First-principles data

Q: What does HSE give for an O vacancy with added 2 H near the interface of amorphous HfO2 on amorphous SiO2 (model 2) (in the amorphous HfO2, 1.0 Å away from interface 1) (remark: one site in one model)?
A: The net magnetic moment (spin only) in charge state +2 is 0.00 μB.

Q: What does HSE give for a vacant Al site near the interface of Si3N4 on both polar faces of Al0.25Ga0.75N (3.9 Å into Al0.25Ga0.75N from interface 2, N-polarity (000-1) face of Al0.25Ga0.75N touching Si3N4, 4 bonds to N) (remark: one site in one model; the defect moves or rebonds away from this site)?
A: The net magnetic moment (spin only) in charge state +2 is 1 μB, the shortest distance between N atoms on opposite sides of the vacancy, charge state +2 is 1.42 Å and the Hirshfeld spin on the main spin-bearing atom, N, q = +2 is 0.59 μB.

Task: estimate the HSE result for interstitial H near the interface of HfSiO4 on Si(001) (4.1 Å into the amorphous HfSiO4 from interface 2, the lower (001) face of Si against HfSiO4, bonded to 1 O at charge +1, bonded to 1 Hf + 1 Si at charge -1) (remark: one site in one model).
Answer: net magnetic moment (spin only) in charge state +1 0.00 μB, distance from the H atom to its nearest bonded neighbor, O, in the +1 charge state 0.967 Å and atomic charge of H in the intrinsic atomic orbital basis, charge state +1 0.41 e

Task: estimate the HSE result for O_i point defect near the interface of a-ZrO2 on a-Al2O3 (1.2 Å from interface 2 inside amorphous Al2O3, coordinated by 1 Al + 1 O + 1 Zr in the 0 charge state and by 2 Al + 1 Zr in the -2 state) (remark: one site in one model; the defect moves or rebonds away from this site; its depth differs with its charge).
Answer: net magnetic moment (spin only) in charge state -2 0.00 μB, distance from the O atom to its nearest bonded neighbor, Al, in the -2 charge state 1.857 Å and atomic charge of O in the intrinsic atomic orbital basis, charge state -2 -0.81 e

Task: estimate the HSE result for interstitial C near the interface of nitrided SiO2 on the polar faces of 4H-SiC (5.5 Å into the amorphous SiO2 from interface 1, the Si face, (0001), of 4H-SiC against nitrided SiO2, bonded to 1 O + 1 Si at charge +2, bonded to 1 O + 2 Si at charge -1) (remark: one site in one model).
Answer: net magnetic moment (spin only) in charge state 0 0.00 μB, distance from the C atom to its nearest bonded neighbor, O, in the 0 charge state 1.215 Å and atomic charge of C in the intrinsic atomic orbital basis, charge state 0 -0.17 e

Q: What does HSE give for near-interface S_Si–H complex in HfO2/SiO2/Si0.75Ge0.25(001) with Si0.75Ge0.25 strained to Si (depth 2.5 Å in Si0.75Ge0.25 from interface 1, upper Si0.75Ge0.25(001)/SiO2 interface) (remark: one site in one model)?
A: The net magnetic moment (spin only) in charge state -1 is 0.00 μB.

Task: estimate the HSE result for an O vacancy with added Cl near the interface of orthorhombic Hf0.5Zr0.5O2(100) on amorphous Al2O3 (0.0 Å into the amorphous Al2O3 from interface 1) (remark: one site in one model).
Answer: net magnetic moment (spin only) in charge state -1 0.00 μB, distance from the Cl atom to its nearest bonded neighbor, Al, in the -1 charge state 2.399 Å and atomic charge of Cl in the intrinsic atomic orbital basis, charge state -1 -0.07 e

Q: What does HSE06+D3(BJ) give for a V_S–F pair near the amorphous HfO2/1L WS2 heterointerface (distance to interface 1 = 1.5 Å, in 1L-WS2) (remark: one site in one model)?
A: The net magnetic moment (spin only) in charge state +1 is 0.00 μB, the distance from the F atom to its nearest bonded neighbor, W, in the +1 charge state is 2.201 Å and the atomic charge of F in the intrinsic atomic orbital basis, charge state +1 is -0.47 e.

Q: What does HSE give for a near-interface Ge vacancy in SiO2/Si0.75Ge0.25(110) (Si0.75Ge0.25 pseudomorphic to Si) (d_int = 8.7 Å in Si0.75Ge0.25 (interface #1), 1NN shell: 2 Ge, 2 Si) (remark: one site in one model)?
A: The net magnetic moment (spin only) in charge state 0 is 0.00 μB and the smallest Si-Ge spacing across the vacancy for defect charge 0 is 2.93 Å.

Q: What does HSE give for near-interface V_Ga, fully strained (pseudomorphic) Al0.25Ga0.75N on GaN(0001) (4.2 Å into GaN from interface 2, N-polarity (000-1) face of GaN touching Al0.25Ga0.75N, 4 bonds to N) (remark: one site in one model; the defect moves or rebonds away from this site)?
A: The net magnetic moment (spin only) in charge state +4 is 1 μB, the shortest distance between N atoms on opposite sides of the vacancy, charge state +4 is 1.43 Å and the Hirshfeld spin on the main spin-bearing atom, N, q = +4 is 0.41 μB.

Task: estimate the HSE result for O_i point defect near the interface of a-La2O3 on a-SiO2 (on the a-La2O3 side, 1.8 Å from interface 1, bonds to La: 4 at charge +2, 4 at charge -2) (remark: one site in one model; the defect moves or rebonds away from this site).
Answer: net magnetic moment (spin only) in charge state -2 0.00 μB, distance from the O atom to its nearest bonded neighbor, La, in the -2 charge state 2.314 Å and atomic charge of O in the intrinsic atomic orbital basis, charge state -2 -0.73 e

Task: estimate the HSE result for an N vacancy with added OH near the interface of Si3N4 on the polar faces of GaN (1.4 Å inside GaN from interface 1, Si3N4/GaN on the (0001) Ga face) (remark: one site in one model; the passivant doesn't stay bonded at the defect).
Answer: net magnetic moment (spin only) in charge state +1 1 μB and Hirshfeld spin on the main spin-bearing atom, Ga, q = +1 0.30 μB

Task: estimate the rev-vdW-DF2 on r²SCAN+rVV10 geometries result for one Cl atom on free-standing 1H-MoS2 monolayer containing one O_S substitution in the upper S sublayer (where it lands from below).
Answer: total magnetic moment 1 μB

Task: estimate the HSE result for Cu_i point defect near the interface of a-HfO2 on a-InGaZn4O7 (1.7 Å past interface 2 into the amorphous InGaZn4O7, for q = +3 bound to 4 O, for q = +1 bound to 3 O + 2 Zn) (remark: one site in one model).
Answer: net magnetic moment (spin only) in charge state +1 0.00 μB, distance from the Cu atom to its nearest bonded neighbor, O, in the +1 charge state 1.875 Å and atomic charge of Cu in the intrinsic atomic orbital basis, charge state +1 0.64 e

Q: What does HSE give for near-interface V_Ga, fully strained (pseudomorphic) Al0.5Ga0.5N on GaN(0001) (interface 1: Ga-polar GaN(0001) against Al0.5Ga0.5N, site 6.2 Å into GaN with 4 N neighbours) (remark: one site in one model)?
A: The net magnetic moment (spin only) in charge state 0 is 3 μB, the shortest distance between N atoms on opposite sides of the vacancy, charge state 0 is 3.43 Å and the Hirshfeld spin on the main spin-bearing atom, N, q = 0 is 0.71 μB.

Task: estimate the HSE result for an interstitial H atom near the interface of an Al2O3 layer on Ge(001) (2.2 Å into the amorphous Al2O3 from interface 2, the lower (001) face of Ge against Al2O3, bonded to 1 O at charge +1, bonded to 1 O at charge -1) (remark: one site in one model).
Answer: net magnetic moment (spin only) in charge state +1 0.00 μB, distance from the H atom to its nearest bonded neighbor, O, in the +1 charge state 0.959 Å and atomic charge of H in the intrinsic atomic orbital basis, charge state +1 0.38 e